Crystal  Symmetry  Case  Theory  Result
FePt2Ga  I4/mmm  -1% uniaxial strain along [001]  PBEsol+DMFT  largest screened d-shell local moment in the paramagnetic phase 2.694 μ_B; maximum equal-time d-shell moment 2.849 μ_B
orthorhombic Ag2Se3  Fdd2  -  MACE-MPA-0 (machine-learned potential)  ΔEf -0.02 eV per atom